formula	system	functional	remark	result
CH₃N(CH₃)CH₂CHN(CH₃)CH₃ adsorbed on CoSi₂(110) exposing both Co and Si atoms	-	rev-vdW-DF2	-	net Bader charge on the adsorbate -0.62 e; work function change on adsorption (one adsorbate per 1.21 nm²) -1.53 eV; highest harmonic wavenumber of the adsorbate 3033 cm-1
HCl adsorbed on the Cl-precovered (6.9 nm⁻²), Al/Rh-terminated RhAl(110) surface	slab area 1.01 × 10⁻¹⁴ cm² per cell	rev-vdW-DF2	an adsorbed state may be short-lived	net Bader charge on the adsorbate -0.13 e; work function change on adsorption -0.02 eV; highest harmonic wavenumber of the adsorbate 1354 cm-1
atomic O adsorbed on Rh(211) precovered with 5.6 C per nm²	1.07 nm² cell	rev-vdW-DF2	the surface itself rearranges; the layer has a lower arrangement that the search missed	net Bader charge on the adsorbate -0.78 e; work function change on adsorption 0.19 eV; highest harmonic wavenumber of the adsorbate 528 cm-1
MoO2Br adsorbed on Si-terminated Mo3Si(110) precovered with 11.8 O per nm²	1.35 nm² cell	rev-vdW-DF2	the surface itself rearranges; the layer rearranges into a higher form than its reference, and a lower one may exist; the layer has a lower arrangement that the search missed	net Bader charge on the adsorbate -1.70 e; work function change on adsorption 0.17 eV; highest harmonic wavenumber of the adsorbate 675 cm-1
Si(OEt)4 adsorbed on fluorinated anatase TiO2(101), with 5.2 terminal F and 5.2 bridging F per nm²	adsorbed as the whole molecule, 0.86 per square nanometre	r2SCAN+rVV10	the gap nearly closes, so it's sensitive to the cell and method	net Bader charge on the adsorbate 0.05 e; vacuum level shift on adsorption -0.20 eV
OH(ads) on I-precovered Mo(321) with an I areal density of 5.4 × 10^14 cm⁻²	slab area 1.11 × 10⁻¹⁴ cm² per cell	rev-vdW-DF2	-	net Bader charge on the adsorbate -0.61 e; work function change on adsorption -0.10 eV; highest harmonic wavenumber of the adsorbate 3564 cm-1
CH3CHCH adsorbed on Al/Ru-terminated RuAl(110)	-	rev-vdW-DF2	some starts fell apart, so it may be short-lived	net Bader charge on the adsorbate -0.66 e; work function change on adsorption (one adsorbate per 1.01 nm²) -0.32 eV; highest harmonic wavenumber of the adsorbate 3013 cm-1
aniline adsorbed on GaN(10-10), with one F on each top Ga and one H on each top N	adsorbed as the whole molecule, 1.01 per square nanometre	r2SCAN+rVV10	-	net Bader charge on the adsorbate 0.09 e; vacuum level shift on adsorption -0.59 eV